Computed values

Calculations on the reaction N-H* + Ru(dmbd)(CO)3 → N-Ru(CO)3(dmbd·H)* (Ru(dmbd)(CO)3 = tricarbonyl(2,3-dimethylbutadiene)ruthenium) on TiN(111), with a full layer of NH in the places of the next N (0.93 nm² cell) with RPBE//r²SCAN+rVV10 (remark: not checked against measurements; the path was followed in a higher electronic state) yield an energy of the adsorbed products relative to the separated reactants, with surface annealing of 1.93 eV. Calculations on the reaction O-H* + HfCp(NMe2)3 → O-Hf(C5H5)(NMe2)2* + HNMe2 (HfCp(NMe2)3 = (cyclopentadienyl)tris(dimethylamido)hafnium) on hydroxylated m-HfO2(-111) (2.3 terminal OH/nm², 2.3 bridging OH/nm²) (1.31 nm² surface unit cell, gas-phase pressure of 10 Pa) with transition-state theory on ωB97M-V//r²SCAN+rVV10 (remark: not checked against measurements) yield an Arrhenius desorption energy E_des of the gaseous product, T = 250 °C of 0.73 eV and a log10 of the desorption rate constant of the gaseous product in s⁻¹ at 250 °C of 11.5.